Simulation summary

| Compound | Space group | Method | Result |
|---|---|---|---|
| GaAl2PSb2 | P3m1 | PBEsol | C44 28.25 GPa; Poisson's ratio (Hill) 0.274; estimated Vickers hardness (empirical correlation) 4.707 GPa; isotropic aggregate VP 4.865 km s⁻¹; vt (polycrystal) 2.716 km s⁻¹; Debye characteristic temperature from elastic data 303.6 K |
| Ba2AuCu2 | R-3m | PET-MAD-S 1.6 (machine-learned potential) | C44 2.79 GPa; Poisson's ratio (Hill) 0.355; isotropic aggregate VP 2.281 km s⁻¹; vt (polycrystal) 1.080 km s⁻¹; Debye characteristic temperature from elastic data 112.4 K |
| Sr2Au | Fm-3m | N12 | C44 1.46 GPa; Poisson's ratio (Hill) 0.396 |
| NiAu2Sn2 | P-6m2 | PET-OMat-S (machine-learned potential) | C44 14.89 GPa; Poisson's ratio (Hill) 0.403; isotropic aggregate VP 3.167 km s⁻¹; vt (polycrystal) 1.278 km s⁻¹; Debye characteristic temperature from elastic data 159.3 K |
| HfAlSe | P4/nmm | MACE-MPA-0 (machine-learned potential) | C44 63.21 GPa; Poisson's ratio (Hill) 0.281 |
| CdZn3S3Se | R3m | Stillinger-Weber (force field) | C44 34.36 GPa; Poisson's ratio (Hill) 0.304; isotropic aggregate VP 5.352 km s⁻¹; vt (polycrystal) 2.839 km s⁻¹; Debye characteristic temperature from elastic data 337.9 K |
| PrAuPb | P63mc | PET-OMat-S (machine-learned potential) | C44 40.43 GPa; Poisson's ratio (Hill) 0.282; isotropic aggregate VP 3.106 km s⁻¹; vt (polycrystal) 1.710 km s⁻¹; Debye characteristic temperature from elastic data 189.0 K |
| Nb2OsNiSn2 | I-42d | PET-OMat-S (machine-learned potential) | C44 58.32 GPa; Poisson's ratio (Hill) 0.330; isotropic aggregate VP 5.002 km s⁻¹; vt (polycrystal) 2.518 km s⁻¹; Debye characteristic temperature from elastic data 312.7 K |
| Mn5Co | P-62m | MACE-MPA-0 (machine-learned potential) | C44 55.06 GPa; Poisson's ratio (Hill) 0.314; isotropic aggregate VP 5.755 km s⁻¹; vt (polycrystal) 2.999 km s⁻¹; Debye characteristic temperature from elastic data 452.8 K |
| In3NAsSb | P3m1 | MACE-MPA-0 (machine-learned potential) | C44 13.32 GPa; Poisson's ratio (Hill) 0.377; estimated Vickers hardness (empirical correlation) 2.146 GPa; isotropic aggregate VP 3.530 km s⁻¹; vt (polycrystal) 1.570 km s⁻¹; Debye characteristic temperature from elastic data 176.6 K |
| BaBi | P-6m2 | PET-OMAD-S (machine-learned potential) | C44 17.04 GPa; Poisson's ratio (Hill) 0.272; isotropic aggregate VP 2.604 km s⁻¹; vt (polycrystal) 1.458 km s⁻¹; Debye characteristic temperature from elastic data 137.1 K |
| CaCo2Si2N | I4/mmm | MACE-MPA-0 (machine-learned potential) | C44 70.06 GPa; Poisson's ratio (Hill) 0.289; isotropic aggregate VP 6.747 km s⁻¹; vt (polycrystal) 3.677 km s⁻¹; Debye characteristic temperature from elastic data 513.4 K |